Computed values

r2SCAN run on cubic AuMgYZn in F-43m, no. 216 finished: elastic constant C11 = 108 GPa, elastic constant C12 = 65.9 GPa, elastic constant C44 = 35.1 GPa
r2SCAN run on orthorhombic Ba2BiO5Zn in Cmc2_1, no. 36 finished: elastic constant C44 = 36.6 GPa, elastic constant C55 = 30.3 GPa, elastic constant C66 = 41.5 GPa
r2SCAN run on tetragonal Cu2NiZn in P4/mmm, no. 123 finished: elastic constant C11 = 214 GPa, elastic constant C12 = 150 GPa, elastic constant C13 = 138 GPa, elastic constant C33 = 225 GPa, elastic constant C44 = 105 GPa, elastic constant C66 = 109 GPa
r2SCAN run on triclinic Gd4Hf3O12 in P-1, no. 2 finished: elastic constant C45 = 4.2 GPa, elastic constant C46 = 2.0 GPa, elastic constant C56 = 7.1 GPa
r2SCAN run on willemite-type zinc germanate finished: elastic constant C15 = -0.3 GPa
r²SCAN+rVV10 run on In2AlAsSe3 in Cm finished: elastic constant C44 = 28.7 GPa, elastic constant C55 = 16.3 GPa, elastic constant C66 = 12.0 GPa, elastic constant C15 = -2.5 GPa, elastic constant C25 = 3.9 GPa, elastic constant C35 = -9.1 GPa
r²SCAN+rVV10 run on triclinic C24H23BrO3 in P1, no. 1 finished: elastic constant C44 = 4.9 GPa, elastic constant C55 = 4.4 GPa, elastic constant C66 = 6.1 GPa, elastic constant C14 = 0.5 GPa, elastic constant C15 = -1.0 GPa, elastic constant C16 = 0.6 GPa
r2SCAN run on orthorhombic AlHo2Ni2 in Immm, no. 71 finished: elastic constant C44 = 23.4 GPa, elastic constant C55 = 37.7 GPa, elastic constant C66 = 58.5 GPa
r²SCAN+rVV10 run on triclinic C16H26Cu2N4O12 in P-1, no. 2 finished: elastic constant C24 = 0.0 GPa, elastic constant C25 = -2.7 GPa, elastic constant C26 = -1.5 GPa, elastic constant C34 = 9.9 GPa, elastic constant C35 = 28.1 GPa, elastic constant C36 = 5.7 GPa
r2SCAN run on orthorhombic EuIn4Ir in Cmcm, no. 63 finished: elastic constant C44 = 28.1 GPa, elastic constant C55 = 48.8 GPa, elastic constant C66 = 28.7 GPa
r2SCAN run on LiGaSi2O6 in C2/c finished: elastic constant C44 = 88.7 GPa, elastic constant C55 = 79.3 GPa, elastic constant C66 = 61.4 GPa, elastic constant C15 = 32.3 GPa, elastic constant C25 = 9.8 GPa, elastic constant C35 = -10.1 GPa
r2SCAN run on monoclinic MoN6Sc5 in C2/m, no. 12 finished: elastic constant C44 = 177 GPa, elastic constant C55 = 174 GPa, elastic constant C66 = 172 GPa, elastic constant C15 = -8.5 GPa, elastic constant C25 = 3.4 GPa, elastic constant C35 = -0.3 GPa